Computed values

harmonic transition-state theory on RPBE//rev-vdW-DF2 gives the reaction MoI* → Mo* + I* on Si-terminated Mo3Si(110) precovered with 11.8 Si per nm² (1.35 nm² cell) (remark: the surface itself rearranges; the barrier may be too high, as the path starts above the reactants' lowest state) a log10 of the rate constant of the forward reaction in s⁻¹ at 200 °C of 6.8, a log10 of the rate constant of the forward reaction in s⁻¹ at 300 °C of 7.7, a log10 of the rate constant of the forward reaction in s⁻¹ at 400 °C of 8.4 and a log10 of the backward rate constant in site⁻¹ s⁻¹ at 300 °C and unit coverages of 9.6.
RPBE//r2SCAN+rVV10 predicts that the reaction ZrH2* + 2 F* → ZrH2F2(g) at the added Zr atom (originally bonded to 6 F) on β-ZrF$_4$(100) with one extra ZrF$_4$ unit (1.54 nm² slab cell) (remark: not checked against measurements) has an E$_{des}$ of the etch product of 0.02 eV.
HSE06 predicts that Al on Mg's site next to Ti on Mg's site in MgO (Fm-3m) (charge 0, spin 3/2, about C2v symmetry, nucleus: Mg with 6 O at 2.09 to 2.33 Å, 2.95 Å from the atom with the most spin, mean of 2 alike) (remark: the isotropic part lacks core polarization) has an isotropic HFCC of magnesium-25 of -1.99 MHz and a b(²⁵Mg) = (A∥ − a)/2 of -0.28 MHz.
ωB97M-V/SMD//B3LYP-D4 predicts that wet-etch cleavage of the Si-O bond of Si(CH$_2$OH)(OH)$_2$-OSiH$_3$ by HF$_2$⁻ in water (cluster stand-in for a low-k film or silane monolayer) (3 extra explicit H2O, [etchant] = 1 M, associative pathway) (remark: this method missed its lab check) has a gas-phase electronic contribution to ΔG‡ at 25 °C of -82.7 kJ/mol, a ΔΔG‡_solv (continuum model, 25 °C) of 56.4 kJ/mol, a ZPE part of the Gibbs barrier (25 °C) of 10.7 kJ/mol, a thermal enthalpy contribution to the Gibbs free energy of activation at 25 °C of -3.1 kJ/mol and an entropic contribution (−TΔS‡) to the Gibbs free energy of activation at 25 °C of 59.8 kJ/mol.
harmonic transition-state theory on rev-vdW-DF2 predicts that the reaction Ta(HN(CH3)2)(N(CH3)2)2(NH)* → Ta(N(CH3)2)2(NH)* + HN(CH3)2* on N-terminated ε-TaN(10-11) (remark: this method missed its lab check on barriers) has a log10 of the rate constant of the forward reaction in s⁻¹ at 200 °C of 10.8, a log10 of the rate constant of the forward reaction in s⁻¹ at 300 °C of 11.5, a log10 of the rate constant of the forward reaction in s⁻¹ at 400 °C of 12.0 and a log10 of the backward rate constant in site⁻¹ s⁻¹ at 300 °C and unit coverages of 0.3.
r2SCAN+rVV10 gives a surface Hf atom (bonded to 4 O, 2 F and H; 1.1 Å below the adsorbate-free surface's top heavy atom) beside intact adsorbed B2H6 on (001) facet of monoclinic-phase HfO$_2$, fluorinated to 7.6 bridging F per nm² (0.95 nm⁻² coverage) (remark: one of several forms of this termination; the surface is metastable, as it has a lower form; at best metastable, as a reacted form is lower) a shortest Hf–O bond of 1.94 Å, a maximum Hf–O bond length of 2.19 Å, a shortest Hf–F bond of 2.09 Å, a maximum Hf–F bond length of 2.14 Å and a Hf-H bond distance of 2.26 Å.
r2SCAN+rVV10 gives AlN in the layered hexagonal phase constrained to stay flat, with P replacing 8.33% of the anions (supercell of Al$_{48}$P$_4$N$_{44}$, σ$_{ij}$ = 0 for all components) (remark: not checked against measurements) a lattice constant a of 3.335 Å and a c-axis lattice parameter of 4.345 Å.
PBE0-D3(BJ)/SMD//B3LYP-D4 with no outer waters predicts that the aqueous conversion of [Mn(CH2N5)2(H2O)4] (octahedral, sextet, ligand bound by 2 ring N) to [Mn(CH2N5)2(H2O)3] (trigonal bipyramidal, sextet, ligand bound by 2 ring N) (balanced by liquid water; ligand, in any protonation state: 5-aminotetrazolate) (remark: not checked against measurements) has a standard-state Gibbs free energy change (25 °C) of 13.1 kJ/mol.
RPBE//rev-vdW-DF2 predicts that cyclo[C(CH$_2$CH$_3$)(SiI)CHCHCHCH]* → cyclo[C(CH$_2$CH$_3$)(Si)CHCHCHCH]* + I* on the Ni/Si-terminated NiSi(010) surface (axes b < a < c) (remark: not checked against measurements) has a Δ$_r$E for separately adsorbed species of -0.07 eV.
r2SCAN gives an Ti atom inserted into amorphous LaAlO$_3$ (charge state 0, averaged over the lowest-energy site in each cell) (remark: a learned potential made the glass; charge or spin leaves the guest in some cells) a Bader charge on the Ti atom of 1.38 e and a total magnetisation of 2 Bohr magnetons.
r2SCAN with semicore states predicts that a Ga atom (bonded to 4 O at 1.83 to 1.87 Å) in amorphous Ga-Zn-O with Ga:Zn = 5:1 (undefected host, quenched structure no. 6) (remark: such values missed their lab check; a learned potential made the glass) has a C_Q(⁷¹Ga) of -13.2 MHz.
HSE06 gives a Rh interstitial in 4H-SiC (4H polytype, charge +2, spin 1/2, about Cs symmetry, nucleus: C with 4 Si at 1.91 to 2.01 Å and 1 Rh at 2.20 Å, 2.2 Å from the atom with the most spin, mean of 2 alike) an isotropic ¹³C hyperfine coupling constant of 9.17 MHz, a ¹³C anisotropic hyperfine parameter b (A∥ = a + 2b) of 2.07 MHz, an integrated spin magnetization in the atom's Voronoi volume of 0.013 electrons, a local s-channel spin population (PAW-sphere projection) of 0.002 electrons and a p-projected spin magnetization within the atom's PAW sphere of 0.004 electrons.
LDA predicts that a CaTiO$_3$–CaZrO$_3$ perovskite superlattice with (110) orientation (alternating 1 and 1 cation layers, zero stress, space group P21/c, pseudocubic axes with a ≤ b) (remark: not checked against measurements) has an a of 3.850 Å, a b of 3.855 Å, a c-axis lattice constant of 3.923 Å, a volume per f.u. of 58.20 Å3, a mean octahedron–anion–octahedron bond angle of 147.2 deg and a maximum angular distortion of the unit cell from 90° of 1.7 deg.
LAK on r2SCAN geometries predicts that an O atom (bonded to 2 In and 1 Ga; 3.55 Å from the defect) at an O vacancy holding one H (charge +1; as H on metal; the missing O was bonded to 1 In and 2 Ga; nearest metals Ga at 1.9 Å, In at 2.2 Å, Ga at 2.4 Å, Ga at 2.9 Å and Ga at 3.5 Å) in amorphous In-Ga oxide (In:Ga = 1:1) (remark: such values missed their lab check; a learned potential made the glass) has an oxygen-17 quadrupolar coupling C_Q of 3.97 MHz.
ωB97X-D3(BJ) gives the transition state of the gas-phase ligand exchange Ru(MeCp)2 + AlCl3 → Ru(MeCp)Cl + Al(MeCp)Cl2 (singlet pathway, elementary step 1 of 2) an absolute value of the imaginary frequency of 132 cm^-1 and an overall charge on the first reactant's atoms by Hirshfeld (stockholder) partitioning of 0.36 e.
r2SCAN predicts that ordered C-for-Al substitution (1 per 8 Al sites) in AlN (P6$_3$mc) (wurtzite-type Al$_7$CN$_8$, charge-neutral Cm cell, (10$\bar{1}$0)[$\bar{1}$2$\bar{1}$0] shear with the remaining stresses relaxed to zero) (remark: the cell distorts with no load, and only one orientation of that was followed) has a true shear stress at a shear strain of 1.4% of 1.48 GPa, a true shear stress at a shear strain of 3.5% of 3.67 GPa, a true shear stress at a shear strain of 7% of 7.09 GPa, a true shear stress at a shear strain of 10.5% of 10.1 GPa, a true shear stress at a shear strain of 14% of 12.5 GPa and a true shear stress at a shear strain of 17.5% of 14.0 GPa.
RPBE ΔSCF on r2SCAN+rVV10 geometries gives a C atom (in C4H12NSi; bonded to 3 H and C; one of 2 alike) of the adsorbed product of the step N-H* + SiH2(NEt2)2 → N-SiH2(NEt2)* + HNEt2 on TiN(111), with a full layer of NH in the places of the next N (coverage 1.08 per nm²) (remark: its lab check passed, but had no case like this; an idealized termination; the product may have lower forms; the hole is probably overscreened in this small cell; a charge-transfer final state, so the main line may lie higher) a C 1s BE (vs. E$_F$, one-point calibration to experiment) of 286.19 eV.
rev-vdW-DF2 gives the band of the O-H stretch of weakly hydrogen-bonded OH bonded to two Al (the lower in wavenumber of 2 such; one mode per cell) at the reacting site before the step O-H* + O-SiMe2(NMe2)* → (O)2SiMe2* + HNMe2 (earlier: SiMe2(NMe2)2 binds at O-H and loses NMe2 as HNMe2) on hydroxyl-terminated α-Al$_2$O$_3$(0001) (15.3 μ-OH/nm²) (1.4 nm² per periodic cell) (remark: not checked against measurements) an infrared intensity I$_⊥$ (per cell, field perpendicular to the surface plane) of 24 km/mol.
HSE06 ΔSCF gives an O atom (bonded to 2 Si at 1.60 to 1.67 Å with an angle of 119°; 4.6 Å from the defect's centre; 1.8 Å into the amorphous SiO2 from the interface) at an O vacancy with 2 La in place of Hf and Zr beside it (charge 0; 0.8 Å into the orthorhombic Hf0.5Zr0.5O2 from the interface) in a stack of orthorhombic Hf0.5Zr0.5O2(100) on amorphous SiO2 (remark: atoms' shifts narrowly missed their lab check; one small model of the interface; the alloy is an ordered stand-in; includes a wider rearrangement of the stack; atoms move off their sites; includes this model's interface dipole) an O 1s core-level binding energy shift, referenced to the mean line inside orthorhombic Hf$_{0.5}$Zr$_{0.5}$O$_2$ without the defect of 2.06 eV.
harmonic transition-state theory on r2SCAN+rVV10//rev-vdW-DF2 gives the reaction H2* → 2 H* on Ru(0001) precovered with 0.6 cymene per nm² (1.59 nm² cell, cymene: p-cymene) (remark: the same calculation in rev-vdW-DF2 missed its lab check on clean surfaces' barriers; any barrier to entering the layer is left out) a log10 of the probability of reaction per impinging gas molecule at 300 °C, provided the layer does not block it of 0.0.
DD-RSH-CAM gives Co on Al's site in Al4Sb3As (P-43m) (an ordered alloy) (remark: this method missed its lab check) a highest stable charge state of 0.00 e and a lowest value of q among the stable charge states of -1 e.
LAK on r2SCAN geometries gives a Zn atom (bonded to 4 O at 1.95 to 2.13 Å) in amorphous phase of InGaZnO$_4$ (3 K/ps quench) (undefected host, quenched structure no. 6) (remark: such values missed their lab check; a learned potential made the glass) a ⁶⁷Zn quadrupole coupling constant (C_Q) of -18.9 MHz.
LAK on r2SCAN geometries gives GaP (F-43m) with Se on 6.25% of the P sites (1.5×10²¹ cm⁻³) (periodic array of neutral dopants, at the undoped r2SCAN lattice, no spin-orbit coupling) (remark: the same calculation in HSE06 missed its lab check) an electron effective mass from the plasma frequency (undoped host, rigid bands, same n) of 0.431 mₑ and an unscreened plasmon energy of the undoped host at matched electron density in the rigid-band approximation (RBA) of 2.22 eV.
r2SCAN gives N migration by the interstitial mechanism in WSi2 (I4/mmm) (at the highest saddle for diffusion in three dimensions, N next to 3 Si) (remark: rough, from a coarse k-mesh) a defect relaxation volume of 8.9 Å3.